the reaction Ru(C6H6)* → Ru(cyclo[CCHCHCHCHCH])* + H* on Ru(10-15) was studied in harmonic transition-state theory on r²SCAN+rVV10//rev-vdW-DF2 (remark: the same calculation in rev-vdW-DF2 missed its lab check on barriers; an adsorbate's ring lies on the surface, and has nearly left its metal; the barrier may be too low, as DFT didn't follow the whole path), where its log10 of the site-normalized backward rate constant in s⁻¹ at unit coverages, 300 °C equals 5.0. Within harmonic transition-state theory on RPBE//rev-vdW-DF2, the RuH(PF$_{3}$)* fragmentation step giving RuH* + PF$_{3}$* on a RuAl(110) slab with an Al/Ru mixed termination (remark: the saddle has no imaginary mode on a rigid slab) is found to have a log10 of the site-normalized backward rate constant in s⁻¹ at unit coverages, 300 °C of 11.7. the reaction cyclo[C(CH3)(NCH3)N(CH3)SiH2]* → SiH2C(CH3)(NCH3)2* on Ni/Si-terminated NiSi(010) (axes b < a < c) was studied in harmonic transition-state theory on optB88-vdW//rev-vdW-DF2 (remark: the same calculation in rev-vdW-DF2 missed its lab check on barriers; the barrier may be far too high, as the path may not begin at the reactant's lowest pose; only an estimate, as no saddle converged), where its log10 of the reverse rate constant in s⁻¹ at 300 °C equals 4.3.